Calculated properties

According to DFT-r2SCAN, tetragonal Mg-Ru-Sn compound MgRuSn$_2$ (P4$_2$/mnm, #136) has a crystal density of 7.08 g cm⁻³, an E$_{hull}$ (compound itself excluded from the hull) of -11 meV atom⁻¹ and an atomization energy per atom of 3.85 eV atom⁻¹.
At the DFT-r2SCAN level, Fe3Co5 (Cmmm) shows a maximum local moment m$_{max}$ of 3.05 Bohr magnetons, a saturation magnetization of 2.35 T, an absolute DOS spin polarization at E$_F$ of 58 % and an energy of the lowest non-ferromagnetic order relative to the ferromagnetic state of 139 meV per magnetic atom.
According to r2SCANh, tetragonal magnesium zinc sulfide (MgZnS$_2$) (P$\bar{4}$m2, #115) has a theoretical energy band gap of 3.87 eV.
According to DFT-r2SCAN, a (210) slab of tetragonal trinickel diarsenide (Ni$_3$As$_2$) (P$\bar{4}$m2, #115) (spin polarisation off) has a workfunction of 4.94 eV.